First-principles data

DFT-PBEsol predicts that Ba2PbTeO6 (R-3) has a formation energy per atom of -1.98 eV atom⁻¹.
DFT-HSE06 predicts that LiAuS (Cmme) has a calculated E_g^dir of 2.74 eV.
DFT-r2SCAN gives LaRh3CuP (P-6m2) a formation energy per atom of -0.76 eV atom⁻¹.
r²SCAN+rVV10 gives Cs2InCl5 (Cmcm) a magnetic moment per atom of 0.00 μ_B/atom.
DFT-r2SCAN gives Y4BiO4Br (Cmme) a V/N of 19.4 Å3/atom.
DFT-r2SCAN gives CeIr3B2 (P6/mmm) a mass density of 15.04 g cm⁻³, an atomisation energy per atom of 7.04 eV atom⁻¹ and a DOS at the Fermi level of 0.36 per eV per atom.
r²SCAN+U predicts that Ra3BiMnF5 (P4/nmm) has a formation energy per atom of -3.20 eV atom⁻¹.
DFT-r2SCAN gives ScFe2B2 (I4/mmm) a V/N of 10.4 Å3/atom.
DFT-PBE gives MoCoP (Pnma) a formation energy per atom of -0.63 eV atom⁻¹.
DFT-r2SCAN gives Bi2Al2Cr2O9 (Pbam) a V/N of 12.6 Å3/atom.
DFT-r2SCAN predicts that Fe2ReAl (P4/mmm) has a V/N of 12.9 Å3/atom.
DFT-PBE predicts that Ta3IrB6 (Pmmn) has a formation energy per atom of -0.60 eV atom⁻¹.
DFT-r2SCAN gives BaMgHgAs2 (I-4m2) a formation energy per atom of -0.83 eV atom⁻¹.
LAK gives Li4MgP2 (R3m) a mass density of 1.79 g cm⁻³ and an energy above the lowest-energy combination of other phases of 32 meV/atom.
DFT-r2SCAN predicts that Rb4AuI3 (I4/mmm) has a magnetic moment per atom of 0.00 μ_B/atom.
DFT-r2SCAN gives Th2Ni7 (R-3m) a mass density of 11.17 g cm⁻³, an energy above the lowest-energy combination of other phases of 0 meV/atom, an atomisation energy per atom of 5.32 eV atom⁻¹ and a DOS at the Fermi level of 0.75 per eV per atom.